| Crystal | Space group | Case | Method | Remark | Result |
|---|---|---|---|---|---|
| diamond-cubic Ge | - | pair made of a Ga substitutional and interstitial O, at the measured lattice, charge -1 | r²SCAN | such values missed their lab check; one k-point can split like atoms by about 0.3 eV | initial-state shift in Ge 2p core-electron binding energy (ΔCEBE) from its perfect-crystal value, for a single atom 4.6 Å from the defect center -0.35 eV; initial-state Ge 2p core-level binding-energy shift relative to the perfect crystal, averaged over 2 atoms 4.7 Å from the defect center -0.13 eV; initial-state Ge 2p core-level binding-energy shift relative to the perfect crystal, averaged over 2 atoms 5.2 Å from the defect center -0.10 eV |
| zincblende GeSi | F-43m, no. 216 | Pd-on-Si substitution, an ordered alloy, charge -2 | r²SCAN | such values missed their lab check; the ground state's spin is unsure; one k-point can split like atoms by about 0.3 eV | Ge 2p E$_{B}$(defective) − E$_{B}$(pristine), initial state only, single atom, 3rd highest value of 3 kinds of site at 2.4 Å from the defect centre -1.21 eV; Ge 2p binding-energy shift from the defect-free crystal in the initial-state approximation (average of 2 atoms 2.4 Å from the defect center, 2nd highest shift of 3 distinct groups at that distance) -1.08 eV; initial-state Ge 2p BE shift vs. pristine bulk (one atom at 2.4 Å from the defect center, highest-valued of 3 distinct environments there) -0.77 eV |